Calculated properties

[DFT-r2SCAN] glassy InGaZnO4, O atom (bonded to 2 In and 1 Ga; 2.69 Å from the defect) at an O vacancy holding one H (charge -1; as H on metal; the missing O was bonded to 1 In, 1 Ga and 1 Zn; nearest metals Ga at 1.4 Å, In at 1.7 Å, Zn at 2.2 Å, Zn at 3.3 Å and In at 3.5 Å) (remark: such values missed their lab check; a learned potential made the glass; metals trap two of the electrons, and in HSE06 such forms are almost never as stable as charge +1; the sign means little, as η is near 1): quadrupole coupling C_Q of ¹⁷O = 4.70 MHz, field-gradient asymmetry η = 0.91
[RPBE on PBEsol geometries] elemental silver (Ag) [Fm-3m], single Ag vacancy at the (1/2)a⟨110⟩ edge dislocation, b = 1/2⟨110⟩, ξ ∥ ⟨112⟩, (111) glide plane, defect repeated periodically every 9.9 Å along the line (remark: the same calculation in r2SCAN missed its lab check): binding energy to the dislocation (positive if they attract) = 0.17 eV
[r2SCAN+rVV10] TiSi2O6 with an amorphous structure, one H2 molecule, diffusion bottleneck of a single cell, in an Ti2Si4O6 ring, centered 1.94 Å from the closest atom of the guest-free glass, closest contact d(H–O) = 2.26 Å (remark: not checked against measurements; a learned potential made the glass): barrier to permeation (highest point of the easiest path through the glass, relative to the free gas) = 0.33 eV, zero-point correction to the barrier to permeation = 0.12 eV
[HSE06 on r2SCAN geometries] amorphous oxide with a metal composition of In:Ga:Zn = 1:3:2, Ga atom (neighbours O at 1.78, 1.84 and 1.88 Å; nearest metal In at 3.11 Å; 1.77 Å from the defect) at an O vacancy (charge +1; the missing O was bonded to 2 Ga and 1 Zn; nearest metals Ga at 1.8 Å, Ga at 1.8 Å, Zn at 2.1 Å, Ga at 2.9 Å and Zn at 3.5 Å) (remark: a learned potential made the glass; this form is never the stable one in HSE06): net s spin on the atom (in its PAW sphere) = 0.027 electrons, net p spin on the atom (in its PAW sphere) = 0.059 electrons, net d spin on the atom (in its PAW sphere) = 0.014 electrons
[transition-state theory on r2SCAN+rVV10] amorphous SiO2 with 4.1 OH/nm², reaction O-H* + TiBr4 → O-TiBr3* + HBr, 1.45 nm² supercell, gas pressure 10 Pa (remark: this method missed its lab check on sticking probabilities; a higher saddle may lie on the way; a lower path may exist; one patch of a glass that a learned potential made; the slab has a lower form): log10 of the reverse rate constant in s⁻¹ (250 °C) = 10.4, log10 of the reaction probability per collision (250 °C) = -2.7
[PBE0-D3(BJ)] gas-phase reaction InMe2F → InMeF + Me: In-C distance to the leaving ligand in the reactant = 2.132 Å, total Wiberg-Mayer bond order to the leaving ligand = 0.86, relaxed force constant of the bond that breaks = 201 N/m, Bader charge on the leaving ligand in the reactant = -0.33 e, electronic dissociation energy to unrelaxed fragments = 300 kJ/mol
[r2SCAN+rVV10] AlMe2Cl adsorbed on bare β-Ga2O3(010), non-dissociative adsorption, θ = 0.73 nm⁻² (remark: the surface is metastable, as it has a lower form; at best metastable, as a reacted form is lower in r2SCAN+rVV10): deformation energy of the surface = 1.86 eV, deformation energy of the adsorbate = 3.33 eV, interaction energy of the deformed adsorbate and surface = -8.34 eV, nonlocal dispersion term of the adsorption energy = -0.44 eV
[r2SCAN+rVV10] silicon (100)-(2×1) with a single hydrogen on each dimer atom, etch step (*Si)2(*SiH)Si(OH) + H2O(g) + NH3(g) → (*Si)2Si(OH)2 + *SiH2 + NH3(g) (H2O breaking the Si-Si dimer bond, with NH3 as the proton's relay), A = 1.18 nm² per surface cell (remark: the saddle covers only part of the step): lower bound on the transition state's imaginary frequency = 43 cm-1